DFT results

r²SCAN+rVV10 with HSE06 band edges run on bilayer with WS2 on top of PtTe2 (remark: this method failed a lab check: barrier for holes) finished: VBO (PtTe2 relative to WS2) = 1.26 eV
r²SCAN+rVV10 with HSE06 band edges run on bilayer with WSTe on top of MoSeTe (remark: this method failed a lab check: barrier for holes) finished: VBO (MoSeTe relative to WSTe) = -0.360 eV
r²SCAN+rVV10 with HSE06 band edges run on bilayer with PtSeTe on top of GeH (remark: this method failed a lab check: barrier for holes) finished: VBO (GeH relative to PtSeTe) = -0.294 eV
r²SCAN+rVV10 with HSE06 band edges run on CdCl2 on Bi2Se3 (remark: this method failed a lab check: barrier for holes) finished: VBO (Bi2Se3 relative to CdCl2) = 2.61 eV
r²SCAN+rVV10 with HSE06 band edges run on MoSTe on WSSe (remark: this method failed a lab check: barrier for holes) finished: VBO (WSSe relative to MoSTe) = -0.444 eV
r²SCAN+rVV10 with HSE06 band edges run on bilayer with WS2 on top of antimonene (remark: this method failed a lab check: barrier for holes) finished: VBO (antimonene relative to WS2) = 0.954 eV
r²SCAN+rVV10 with HSE06 band edges run on bilayer with HfS2 on top of SbI3 (remark: this method failed a lab check: barrier for holes) finished: VBO (SbI3 relative to HfS2) = 0.414 eV
r²SCAN+rVV10 with HSE06 band edges run on bilayer with LaOCl on top of WTe2 (remark: this method failed a lab check: barrier for holes) finished: VBO (WTe2 relative to LaOCl) = 3.37 eV
r²SCAN+rVV10 with HSE06 band edges run on bilayer with PbI2 on top of BiOBr (remark: this method failed a lab check: barrier for holes) finished: VBO (BiOBr relative to PbI2) = -1.14 eV
r²SCAN+rVV10 with HSE06 band edges run on bilayer with WSSe on top of HfSe2 (remark: this method failed a lab check: barrier for holes) finished: VBO (HfSe2 relative to WSSe) = -0.625 eV
r²SCAN+rVV10 with HSE06 band edges run on WSi2N4 on MgAl2S4 (remark: this method failed a lab check: barrier for holes) finished: VBO (MgAl2S4 relative to WSi2N4) = -0.223 eV
r²SCAN+rVV10 with HSE06 band edges run on bilayer with BiOCl on top of WSTe (remark: unreliable, as it has next to no gap; this method failed a lab check: barrier for holes) finished: VBO (WSTe relative to BiOCl) = 3.46 eV
r²SCAN+rVV10 with HSE06 band edges run on bilayer with GeH on top of In2Se3-up (remark: unreliable, as it has next to no gap; this method failed a lab check: barrier for holes) finished: VBO (In2Se3-up relative to GeH) = -1.29 eV
r²SCAN+rVV10 with HSE06 band edges run on bilayer with BiOCl on top of GeI2 (remark: this method failed a lab check: barrier for holes) finished: VBO (GeI2 relative to BiOCl) = 1.95 eV
r²SCAN+rVV10 with HSE06 band edges run on bilayer with PtSSe on top of Mo0.5W0.5Se2 (remark: this method failed a lab check: barrier for holes) finished: VBO (Mo0.5W0.5Se2 relative to PtSSe) = 0.538 eV
r²SCAN+rVV10 with HSE06 band edges run on bilayer with CdPSe3 on top of BiOBr (remark: this method failed a lab check: barrier for holes) finished: VBO (BiOBr relative to CdPSe3) = -1.70 eV